Computed values

Formula, Symmetry, System, Functional, Remark, Result
SrAgO2, C2/m, +1.2% uniaxial strain along [001], r²SCAN+D3(BJ), -, "energy relative to the unstrained cell 0.595 meV/atom; uniaxial stress, positive in tension 1.051 GPa"
WSTe, R3m, -0.5% biaxial strain in the (0001) plane, rev-vdW-DF2, -, "energy relative to the unstrained cell 0.794 meV/atom; mean in-plane stress, positive in tension -1.063 GPa"
wurtzite AlN, P63mc, -1% uniaxial strain along [0001], r²SCAN, -, "energy relative to the unstrained cell 1.105 meV/atom; uniaxial stress, positive in tension -3.367 GPa"
ZrTiPd, "P4/nmm, No. 129", "biaxial ε∥ = +1.6%, (001) plane", MACE-MPA-0 (machine-learned potential), -, "energy relative to the unstrained cell 2.215 meV/atom; mean in-plane stress, positive in tension 1.146 GPa"
HRhS₂, "Pmn2₁, No. 31", "biaxial ε∥ = -1%, (010) plane", r²SCAN+D3(BJ), -, "energy relative to the unstrained cell 1.848 meV/atom; mean in-plane stress, positive in tension -1.913 GPa"
Pb₂CdI₆, "P3̄1m, No. 162", "under biaxial strain of -2.25% in the (0001) plane, other dimensions fixed", r²SCAN+D3(BJ), -, "energy relative to the unstrained cell 5.585 meV/atom; mean in-plane stress, positive in tension -1.014 GPa"
Mg₂Cd₄S₃Se₃, "P3m1, No. 156", "biaxial ε∥ = +1%, (0001) plane", GGA-PBEsol, -, "energy relative to the unstrained cell 1.350 meV/atom; mean in-plane stress, positive in tension 0.837 GPa"
lime (CaO), -, +1.8% [110]/[001] shear strain, GGA-PBEsol, -, energy relative to the unstrained cell 1.060 meV/atom; shear stress 1.393 GPa
Pb₆CdSe₇, "I4/mmm, No. 139", "biaxial ε∥ = -0.5%, (110) plane", GFN1-xTB (tight binding), -, "energy relative to the unstrained cell 0.882 meV/atom; mean in-plane stress, positive in tension -1.143 GPa"
MgZn2O3, P3m1, +3% biaxial strain in the (0001) plane, PET-OMat-S+D3(BJ) (machine-learned potential), -, "energy relative to the unstrained cell 16.03 meV/atom; mean in-plane stress, positive in tension 7.020 GPa"
Ba₂LaRuO₆, "R3̄, No. 148", uniaxially strained by +1% along [112̄0], PET-OMat-S (machine-learned potential), not the ground state, "energy relative to the unstrained cell 0.386 meV/atom; uniaxial stress, positive in tension 0.980 GPa"
copper(I) tetracyanoborate, "P4̄3m, No. 215", uniaxially strained by -1.5% along [001], optB88-vdW, -, "energy relative to the unstrained cell 0.113 meV/atom; uniaxial stress, positive in tension -0.149 GPa"